DFT results

Crystal & Space group & Theory & Mean radius of the first coordination shell around the potassium site [Å] \\
\hline
PtNiK4Se4 & Cm & GGA-PBEsol & 3.370 \\